tetragonal Ta₄AlS₈ (I4̄m2, #119), neutral Nᵢ, vs. pure elements, 26 atoms/cell
functional: r2SCAN+SOC
remark: doubtful: it includes the strain energy of another functional's geometry
formation enthalpy: 1.89 eV

weissbergite (thallium antimony sulfide), (001) face, 11.2 Å thick film
functional: DFT (PBEsol)
IP: 4.96 eV

trigonal Ca₂SnTe₃ (P3̄m1, #164), (112̄0) face, 8.9 Å thick film
functional: DFT-LDA
remark: doubtful: it includes the strain energy of another functional's geometry
surface formation energy: 0.59 J m-2

monoclinic Ba₆PN₂ (C2/m, #12)
functional: r2SCAN meta-GGA
lattice parameter a: 18.70 Å
lattice parameter b: 4.233 Å
c-axis lattice parameter: 9.793 Å
theoretical density: 4.030 g/cm3
nearest-neighbor distance averaged over all atoms: 2.794 Å
interaxial angle β in the conventional cell: 110.1 °

hexagonal ZrFe₃B₂ (P6/mmm, #191), N_B, 1-in-12 replacement
functional: r2SCAN meta-GGA
density of states within about 0.4 eV of the Fermi energy: 0.625 states/eV per atom
spin polarization near EF: -39.86 %
net spin magnetic moment per cell: 18.58 μB
maximum local spin moment: 1.382 μB

trigonal TaFeTe₂ (P3m1, #156), atomically thin sheet, 3-layer
functional: rVV10
density of states within about 0.2 eV of the Fermi energy: 0.497 states/eV per atom
spin polarization near EF: -65.11 %
maximum local spin moment: 1.012 μB

tetragonal Sr₂PtNi₃Sb₄ (P4̄m2, #115)
functional: MVS
density of states within about 0.4 eV of the Fermi energy: 0.545 states/eV per atom

La3Zn2 (I4/mmm), (101) surface, 7.3 Å film
functional: DFT (PBEsol)
remark: doubtful: this method may have relaxed the cell to another structure than the given one
work function Φ: 3.37 eV